First-principles data

Ge on Si's site next to O on C's site in 4H-SiC (space group P63mc) (4H polytype, charge +2, C3v symmetry) was studied in r2SCAN, where its mean distance from O to 3 Si neighbours (for the defect's O) equals 1.939 Å and its net spin moment equals 0 μB.